Calculated properties

VMoAs2 (P-3m1), on the lattice of VMoP2
functional: DFT (r2SCAN)
density of states within about 0.2 eV of the Fermi energy: 0.490 states/eV per atom
mean magnitude of the group velocity on the Fermi surface: 3.759 10⁵ m/s
isotropically averaged Drude plasma energy: 3.995 eV
Drude ħω_p (ab-plane component): 3.835 eV
c-axis unscreened plasma energy: 4.296 eV
orientation-averaged ρλ product: 13.41 10⁻¹⁶ Ω m²

Ti3PtN (Pm-3m)
functional: OFR2
density of states within about 0.2 eV of the Fermi energy: 0.628 states/eV per atom